DFT results

DFT-LDA predicts that B2 ruthenium monoaluminide ((001) biaxial strain, ε∥ = +2%, ε⊥ = 0) has a mean density of states in a window of roughly ±0.2 eV centred on EF of 0.834 states/eV per atom and a mean magnitude of the group velocity on the Fermi surface of 5.329 10⁵ m/s.
DFT (PBE) predicts that MgFeO3 (R-3, No. 148) (+1.5% biaxial strain parallel to (0001)) has a mean density of states in a window of roughly ±0.2 eV centred on EF of 0.598 states/eV per atom, a spin polarization near the Fermi level of -100 %, a highest spin moment of any atom of 1.711 μ_B, a strain energy of 4.507 meV/atom and a half-trace of the in-plane stress tensor (compression negative) of 5.081 GPa.
DFT (PBEsol) gives Ni8CN (P4/mmm, No. 123) (ferromagnetic) a mean density of states in a window of roughly ±0.2 eV centred on EF of 1.555 states/eV per atom, a spin polarization near the Fermi level of -49.00 % and a highest spin moment of any atom of 0.682 μ_B.
vdW-DF-cx predicts that HfTa2C2Si (P-3m1, No. 164) (at 10 GPa) has a mean density of states in a window of roughly ±0.2 eV centred on EF of 0.557 states/eV per atom.